Simulation summary

DFT-LDA run on Zr2TiS6 (zirconium titanium sulfide), neutral vacancy on the Zr sublattice in a sheet, 27-atom cell (remark: doubtful) finished: electron affinity = 5.72 eV
GGA-PBEsol run on SrAu2SiSe4 [I222], (100) surface, 9.8 Å film finished: electron affinity = 3.64 eV